Calculated properties

* Be-substituted 3C-SiC (F-43m, 1.56% of the Si sublattice, dopant concentration 7.6×10²⁰ cm⁻³), non-SOC calculation, ordered array of charge-neutral dopants, undoped r2SCAN cell parameters, dopant point group 3m: r2SCAN meta-GGA (remark: not checked against measurements; another form is close in energy, and other methods may prefer it) EV − EF 0.048 eV, conduction band minimum relative to the Fermi level 1.758 eV
* Cu-doped ZnSe (F-43m, 6.25% of Zn sites substituted, 1.4×10²¹ cm⁻³), periodically doped with neutral impurities, r2SCAN cell parameters from before doping, excluding SOC: r2SCAN meta-GGA (remark: not checked against measurements) E_VBM − EF of the pure host at equal hole concentration with a homogeneous compensating background charge 0.223 eV
* heavily doped SiGe (F-43m) with 3.12% substitution of Si by V ([V] = 7.3×10²⁰ cm⁻³), ordered alloy, periodic dopants in charge state q = 0, undoped lattice parameters from r2SCAN, w/o SOC: TASK on r²SCAN geometries (remark: not checked against measurements) E_VBM − EF of the pure host at equal hole concentration with a homogeneous compensating background charge 0.329 eV
* heavily doped AlP (F-43m) with 3.12% substitution of P by C ([C] = 7.6×10²⁰ cm⁻³), periodically doped with neutral impurities, r2SCAN cell parameters from before doping, excluding SOC: HSE06 on r²SCAN geometries (remark: not checked against measurements) EV − EF 0.130 eV, conduction band minimum relative to the Fermi level 2.380 eV
* As-substituted γ-InSe (R3m, 3.12% As on the Se site, 5.3×10²⁰ cm⁻³), no SOC, bulk layered, periodic neutral dopants at the undoped r2SCAN+rVV10 lattice constants, 3m site beside 3 In, lower half of the layer in z: HSE06 on r²SCAN+rVV10 geometries (remark: not checked against measurements; another form is close in energy, and other methods may prefer it) rigid-band EV − EF of the undoped host at the same hole density 0.320 eV, DOS(EF) of the pristine host under equivalent rigid-band hole doping 2.8e+21 per eV per cm³
* ZnSe (F-43m) with N on 3.12% of the Se sites (6.9×10²⁰ cm⁻³), periodic array of neutral dopants, at the undoped r2SCAN lattice, no spin-orbit coupling: TASK on r²SCAN geometries (remark: not checked against measurements) rigid-band EV − EF of the undoped host at the same hole density 0.145 eV, DOS(EF) of the pristine host under equivalent rigid-band hole doping 7.2e+21 per eV per cm³
* ZnSe (F-43m) with Li on 3.12% of the Zn sites (6.9×10²⁰ cm⁻³), periodic array of neutral dopants, at the undoped r2SCAN lattice, no spin-orbit coupling: r2SCAN meta-GGA (remark: not checked against measurements) EV − EF 0.137 eV, conduction band minimum relative to the Fermi level 2.048 eV
* beryllium-doped germanium (Fd-3m) with a substitutional dopant concentration of 6.8×10²⁰ cm⁻³ (1.56 at.%), periodically doped with neutral impurities, r2SCAN cell parameters from before doping, excluding SOC, CB edge read at the L point: r2SCAN meta-GGA (remark: not checked against measurements) EV − EF 0.482 eV, conduction band minimum relative to the Fermi level 0.891 eV
* AlSb (F-43m) with Mg on 6.25% of the Al sites (1.1×10²¹ cm⁻³), periodic array of neutral dopants, at the undoped r2SCAN+rVV10 lattice, no spin-orbit coupling: LAK on r²SCAN geometries (remark: not checked against measurements) E_VBM − EF of the pure host at equal hole concentration with a homogeneous compensating background charge 0.280 eV
* diamond-cubic Ge (Fd-3m) with 3.12% of its atoms replaced by V (1.4×10²¹ cm⁻³), periodically doped with neutral impurities, r2SCAN cell parameters from before doping, excluding SOC, CB edge read at the L point: HSE06 on r²SCAN geometries (remark: not checked against measurements) E_VBM − EF of the pure host at equal hole concentration with a homogeneous compensating background charge 0.492 eV
* InAlP2 (P-4m2) with a substitutional Zn concentration of 6.8×10²⁰/cm³ (6.25% of In lattice sites), ordered alloy, periodic dopants in charge state q = 0, undoped lattice parameters from r2SCAN, w/o SOC: HSE06 on r²SCAN geometries (remark: not checked against measurements) rigid-band EV − EF of the undoped host at the same hole density 0.219 eV, DOS(EF) of the pristine host under equivalent rigid-band hole doping 6.5e+21 per eV per cm³
* Cd-doped SiGe (F-43m, 6.25% of Ge sites substituted, 1.5×10²¹ cm⁻³), ordered alloy, periodic dopants in charge state q = 0, undoped lattice parameters from r2SCAN, w/o SOC: HSE06 on r²SCAN geometries (remark: not checked against measurements) rigid-band EV − EF of the undoped host at the same hole density 0.672 eV, DOS(EF) of the pristine host under equivalent rigid-band hole doping 7.6e+21 per eV per cm³
* Be-doped AlSb (F-43m, 6.25% of Al sites substituted, 1.1×10²¹ cm⁻³), ordered neutral dopants, r2SCAN+rVV10 lattice parameters of the pristine host, spin-orbit coupling neglected: TASK on r²SCAN geometries (remark: not checked against measurements) rigid-band EV − EF of the undoped host at the same hole density 0.283 eV, DOS(EF) of the pristine host under equivalent rigid-band hole doping 5.9e+21 per eV per cm³
* Ge-doped BAs (F-43m, 3.12% of As sites substituted, 1.1×10²¹ cm⁻³), periodically doped with neutral impurities, r2SCAN cell parameters from before doping, excluding SOC: r2SCAN meta-GGA (remark: not checked against measurements) EV − EF 0.377 eV, conduction band minimum relative to the Fermi level 1.678 eV
* cubic BN (F-43m) containing 2.7×10²¹ cm⁻³ substitutional Be on B sites (3.12% site fraction), periodically doped with neutral impurities, r2SCAN cell parameters from before doping, excluding SOC: LAK on r²SCAN geometries (remark: not checked against measurements) EV − EF 0.293 eV, conduction band minimum relative to the Fermi level 5.787 eV
* heavily doped CdTe (F-43m) with 3.12% substitution of Te by As ([As] = 4.5×10²⁰ cm⁻³), ordered neutral dopants, r2SCAN+rVV10 lattice parameters of the pristine host, spin-orbit coupling neglected: r2SCAN meta-GGA (remark: not checked against measurements) E_VBM − EF of the pure host at equal hole concentration with a homogeneous compensating background charge 0.126 eV
* P-doped ZnTe (F-43m, 6.25% of Te sites substituted, 1.1×10²¹ cm⁻³), ordered neutral dopants, r2SCAN+rVV10 lattice parameters of the pristine host, spin-orbit coupling neglected: LAK on r²SCAN geometries (remark: not checked against measurements) EV − EF 0.240 eV, conduction band minimum relative to the Fermi level 2.317 eV
* heavily doped GaSb (F-43m) with 3.12% substitution of Ga by Hg ([Hg] = 5.5×10²⁰ cm⁻³), ordered neutral dopants, r2SCAN+rVV10 lattice parameters of the pristine host, spin-orbit coupling neglected: r2SCAN meta-GGA (remark: not checked against measurements) E_VBM − EF of the pure host at equal hole concentration with a homogeneous compensating background charge 0.253 eV
* Si3Ge (P-4m2) at a substitutional Tl doping level of 1.5×10²¹/cm³ (4.17% of Si positions), ordered alloy, periodic neutral dopants, site beside 2 Si and 2 Ge, undoped r2SCAN lattice, site symmetry mm2, no SOC: HSE06 on r²SCAN geometries (remark: not checked against measurements; another form is close in energy, and other methods may prefer it) rigid-band EV − EF of the undoped host at the same hole density 0.423 eV, DOS(EF) of the pristine host under equivalent rigid-band hole doping 5.9e+21 per eV per cm³
* heavily doped ZnTe (F-43m) with 3.12% substitution of Te by N ([N] = 5.6×10²⁰ cm⁻³), ordered neutral dopants, r2SCAN+rVV10 lattice parameters of the pristine host, spin-orbit coupling neglected: TASK on r²SCAN geometries (remark: not checked against measurements) E_VBM − EF of the pure host at equal hole concentration with a homogeneous compensating background charge 0.164 eV
* substitutionally C-doped InAlP2 (P-4m2, 6.25% of P sites, 1.4×10²¹ cm⁻³), ordered alloy, periodic dopants in charge state q = 0, undoped lattice parameters from r2SCAN, w/o SOC: HSE06 on r²SCAN geometries (remark: not checked against measurements) EV − EF 0.309 eV, conduction band minimum relative to the Fermi level 2.514 eV
* heavily doped CdTe (F-43m) with 1.56% substitution of Te by N ([N] = 2.3×10²⁰ cm⁻³), ordered neutral dopants, r2SCAN+rVV10 lattice parameters of the pristine host, spin-orbit coupling neglected: r2SCAN meta-GGA (remark: not checked against measurements) E_VBM − EF of the pure host at equal hole concentration with a homogeneous compensating background charge 0.081 eV
* C-doped AlP (F-43m, 6.25% of P sites substituted, 1.5×10²¹ cm⁻³), periodically doped with neutral impurities, r2SCAN cell parameters from before doping, excluding SOC: LAK on r²SCAN geometries (remark: not checked against measurements) rigid-band EV − EF of the undoped host at the same hole density 0.206 eV, DOS(EF) of the pristine host under equivalent rigid-band hole doping 1.1e+22 per eV per cm³
* 2H-MoSe2 (P63/mmc) containing 2.0×10²¹ cm⁻³ substitutional Sb_Se defects (6.25% of Se sites), bulk layered material, ordered neutral dopants, lattice constants fixed at pristine r2SCAN+rVV10 values, SOC neglected: HSE06 on r²SCAN+rVV10 geometries (remark: not checked against measurements) rigid-band EV − EF of the undoped host at the same hole density 0.461 eV, DOS(EF) of the pristine host under equivalent rigid-band hole doping 1.3e+22 per eV per cm³
* Si3Ge (P-4m2) with a substitutional In concentration of 3.8×10²⁰/cm³ (3.12% of Ge lattice sites), ordered alloy, periodic dopants in charge state q = 0, undoped lattice parameters from r2SCAN, w/o SOC: r2SCAN meta-GGA (remark: not checked against measurements) rigid-band EV − EF of the undoped host at the same hole density 0.187 eV, DOS(EF) of the pristine host under equivalent rigid-band hole doping 3.4e+21 per eV per cm³
* P-substituted γ-InSe (R3m, 3.12% P on the Se site, 5.3×10²⁰ cm⁻³), no SOC, bulk layered, periodic neutral dopants at the undoped r2SCAN+rVV10 lattice constants, 3m site beside 3 In, lower half of the layer in z: LAK on r²SCAN+rVV10 geometries (remark: not checked against measurements; another form is close in energy, and other methods may prefer it) rigid-band EV − EF of the undoped host at the same hole density 0.310 eV, DOS(EF) of the pristine host under equivalent rigid-band hole doping 2.9e+21 per eV per cm³
* heavily doped CdTe (F-43m) with 1.56% substitution of Te by As ([As] = 2.3×10²⁰ cm⁻³), ordered neutral dopants, r2SCAN+rVV10 lattice parameters of the pristine host, spin-orbit coupling neglected: TASK on r²SCAN geometries (remark: not checked against measurements) EV − EF 0.074 eV, conduction band minimum relative to the Fermi level 2.005 eV
* InAlP2 (P-4m2) at a substitutional Cd doping level of 1.4×10²¹/cm³ (12.5% of Al positions), ordered alloy, periodic dopants in charge state q = 0, undoped lattice parameters from r2SCAN, w/o SOC: r2SCAN meta-GGA (remark: not checked against measurements; the band is ill-defined at some k-points) EV − EF 0.218 eV, conduction band minimum relative to the Fermi level 2.128 eV
* heavily doped InSb (F-43m) with 6.25% substitution of In by Cd ([Cd] = 9.0×10²⁰ cm⁻³), ordered neutral dopants, r2SCAN+rVV10 lattice parameters of the pristine host, spin-orbit coupling neglected: LAK on r²SCAN geometries (remark: not checked against measurements) E_VBM − EF of the pure host at equal hole concentration with a homogeneous compensating background charge 0.303 eV
* heavily doped InSb (F-43m) with 3.12% substitution of Sb by Si ([Si] = 4.5×10²⁰ cm⁻³), ordered neutral dopants, r2SCAN+rVV10 lattice parameters of the pristine host, spin-orbit coupling neglected: LAK on r²SCAN geometries (remark: not checked against measurements) rigid-band EV − EF of the undoped host at the same hole density 0.198 eV, DOS(EF) of the pristine host under equivalent rigid-band hole doping 3.6e+21 per eV per cm³
* heavily doped CdTe (F-43m) with 6.25% substitution of Te by P ([P] = 9.0×10²⁰ cm⁻³), ordered neutral dopants, r2SCAN+rVV10 lattice parameters of the pristine host, spin-orbit coupling neglected: r2SCAN meta-GGA (remark: not checked against measurements) EV − EF 0.183 eV, conduction band minimum relative to the Fermi level 1.341 eV
* GaSb (F-43m) with Si on 3.12% of the Sb sites (5.5×10²⁰ cm⁻³), periodic array of neutral dopants, at the undoped r2SCAN+rVV10 lattice, no spin-orbit coupling: TASK on r²SCAN geometries (remark: not checked against measurements) rigid-band EV − EF of the undoped host at the same hole density 0.272 eV, DOS(EF) of the pristine host under equivalent rigid-band hole doping 3.2e+21 per eV per cm³